{"formula": "Ge3C", "sg": "P-6m2", "xc": "r2SCAN", "lowest zone-center optical phonon frequency (negative if imaginary) [1/cm]": 57.25}